compound & symmetry & case & method & remark & result \\
\hline
Ba2SrTi3O9 & #65 & 20 GPa & DFT (PBEsol) & doubtful & direction-averaged hole mass mh (harmonic mean) 1.072 m₀ \\
SnGeSi4N8 & #6 & ε_biax = +3% in the (001) plane & DFT (PBE) & - & direction-averaged hole mass mh (harmonic mean) 1.164 m₀; average of the two in-plane principal stresses (tension taken as positive) 9.293 GPa \\
Ga4Al2P3As3 & #6 & - & DFT (PBE) & - & direction-averaged hole mass mh (harmonic mean) 0.183 m₀ \\
Mg3Zn3W2N8 & #6 & +3% (001) biaxial strain, out-of-plane dimension fixed & DFT (PBEsol) & - & direction-averaged hole mass mh (harmonic mean) 1.325 m₀; strain energy per atom 20.58 meV atom⁻¹; average of the two in-plane principal stresses (tension taken as positive) 8.467 GPa \\
Tl2PbSnIBr5 & Pmmm & - & optB86b-vdW & - & direction-averaged hole mass mh (harmonic mean) 0.071 m₀ \\
ScAgSn2O6 & I-42m & - & DFT (PBEsol) & doubtful & direction-averaged hole mass mh (harmonic mean) 1.652 m₀ \\
KLaHfTiO6 & #216 & 8 GPa & DFT (PBEsol) & doubtful & direction-averaged hole mass mh (harmonic mean) 1.243 m₀ \\
BaSrHfTiO6 & Pmmm & +2% biaxial strain in the (100) plane, other dimensions held & DFT (PBEsol) & doubtful & direction-averaged hole mass mh (harmonic mean) 1.316 m₀ \\